r2SCAN (our DFT code, on a learned potential's structure, transmission mesh ang: 130) gives a Σ9(221) grain boundary in Mo with O for its roomy atom a GB resistance-area product (RA) of 1.106 fΩ m².

r2SCAN (CP2K, on a learned potential's structure, mesh ang: 28, transmission mesh ang: 130) predicts that the Cu Σ5(210) grain boundary with substitutional O at the loose site and a vacancy at the tight site has a GB resistance-area product (RA) of 1.248 fΩ m².

LDA (CP2K, unrelaxed, basis: double-ζ polarised, grid ry: 600, mesh ang: 28, reach ang: 12, transmission mesh ang: 130) predicts that the Mo Σ13(510) grain boundary has a GB resistance-area product (RA) of 0.587 fΩ m².

r2SCAN (CP2K, on a learned potential's structure, mesh ang: 28, transmission mesh ang: 130) gives a Σ27(115) grain boundary in Cu with S in hole 1 and C for its roomy atom a GB resistance-area product (RA) of 0.915 fΩ m².